{"formula": "aqueous cleavage of the Si-Si bond of SiH2-SiH2 in the ring SiH2(SiH2)4 (a cluster model of amorphous silicon) by water", "case": "3 further explicit waters, in pure water, direct path with no adduct", "xc": "B3LYP-D4/C-PCM", "remark": "this method missed its lab check", "free energy rise between the two structures that determine the ωB97M-V barrier (25 °C) [kJ mol⁻¹]": 133.4}
{"formula": "NH3-assisted hydrolysis of the Si–N bond in the silicon oxynitride cluster model Si(OSiH3)3-NHSiH3 in aqueous solution", "case": "3 further explicit waters, etchant at 1 mol/L, associative path", "xc": "B3LYP-D4/C-PCM", "remark": "this method missed its lab check; ωB97M-V's Si-N barriers are far below those from measured etch rates", "free energy rise between the two structures that determine the ωB97M-V barrier (25 °C) [kJ mol⁻¹]": 68.8}
{"formula": "neutral Ge–Si bond hydrolysis in GeH2(SiH3)–SiH3 (SiGe cluster model) in water", "case": "4 further explicit waters, in pure water, direct path with no adduct", "xc": "B3LYP-D4/C-PCM", "remark": "this method missed its lab check; a structure keeps a stray imaginary mode; ωB97M-V's barriers for Ge and SiGe are far above those from measured etch rates", "free energy rise between the two structures that determine the ωB97M-V barrier (25 °C) [kJ mol⁻¹]": 207.7}
{"formula": "Ge–Si bond oxidation reaction between Ge(SiH3)3-SiH3 (cluster representation of SiGe) and the aqueous H2O2/HCl system", "case": "3 further explicit waters, etchant at 1 mol/L, its parts already together, one-step oxidation", "xc": "B3LYP-D4/C-PCM", "remark": "this method missed its lab check; ωB97M-V's barriers for Ge and SiGe are far above those from measured etch rates", "free energy rise between the two structures that determine the ωB97M-V barrier (25 °C) [kJ mol⁻¹]": 117.4}
{"formula": "wet-chemical scission of the organosilicate low-k model compound Si(CH3)2(OH)–OSiH3 at its Si–O bond by two molecules of HF in aqueous medium", "case": "3 further explicit waters, etchant at 1 mol/L, its parts already together, associative path", "xc": "B3LYP-D4/C-PCM", "remark": "this method missed its lab check", "free energy rise between the two structures that determine the ωB97M-V barrier (25 °C) [kJ mol⁻¹]": 87.3}
{"formula": "aqueous cleavage of the B-O bond of BF2-OSi(OH)3 (a cluster model of borosilicate glass) by OH⁻ with N(CH3)4⁺", "case": "3 further explicit waters, etchant at 1 mol/L, its parts already together, associative path", "xc": "B3LYP-D4/C-PCM", "remark": "this method missed its lab check", "free energy rise between the two structures that determine the ωB97M-V barrier (25 °C) [kJ mol⁻¹]": 95.7}
{"formula": "aqueous-phase reaction of NH2O⁻ with the hydrogen-terminated Si10 cage that cleaves the Si(OH)F-Si bond at an edge site representing the (100) surface", "case": "3 further explicit waters, etchant at 1 mol/L, associative path", "xc": "B3LYP-D4/C-PCM", "remark": "this method missed its lab check", "free energy rise between the two structures that determine the ωB97M-V barrier (25 °C) [kJ mol⁻¹]": 40.9}
{"formula": "aqueous oxidation of the Si-Si bond of SiH2-SiH2 in the ring SiH2(SiH2)5 (a cluster model of amorphous silicon) by peracetic acid", "case": "3 further explicit waters, etchant at 1 mol/L, one-step oxidation", "xc": "B3LYP-D4/C-PCM", "remark": "this method missed its lab check", "free energy rise between the two structures that determine the ωB97M-V barrier (25 °C) [kJ mol⁻¹]": 111.0}
{"formula": "aqueous cleavage of the Ge-Ge bond of GeH-Ge at a corner of a ten-atom germanium cage capped with H, as on a (111) face (a cluster model of germanium), by HF2⁻", "case": "3 further explicit waters, etchant at 1 mol/L, direct path with no adduct", "xc": "B3LYP-D4/C-PCM", "remark": "this method missed its lab check; rough, as its top isn't a saddle; ωB97M-V's barriers for Ge and SiGe are far above those from measured etch rates", "free energy rise between the two structures that determine the ωB97M-V barrier (25 °C) [kJ mol⁻¹]": 165.6}
{"formula": "the aqueous cleavage of the Ge-O bond of GeF3-OSi(OH)3 (a cluster model of a silicate of Ge) by acid hydrolysis with H3O⁺", "case": "3 further explicit waters, etchant at 1 mol/L, associative path", "xc": "B3LYP-D4/C-PCM", "remark": "this method missed its lab check", "free energy rise between the two structures that determine the ωB97M-V barrier (25 °C) [kJ mol⁻¹]": 20.4}
{"formula": "the aqueous cleavage of the Si-N bond of Si(OH)2F-NHSiH3 (a cluster model of silicon nitride) by HF2⁻ with NH4⁺", "case": "3 further explicit waters, etchant at 1 mol/L, its parts already together, associative path", "xc": "B3LYP-D4/C-PCM", "remark": "this method missed its lab check; ωB97M-V's Si-N barriers are far below those from measured etch rates", "free energy rise between the two structures that determine the ωB97M-V barrier (25 °C) [kJ mol⁻¹]": 43.7}